First-principles data

[PBEsol] GeMgO2 in P4mm: theoretical energy band gap = 1.1 eV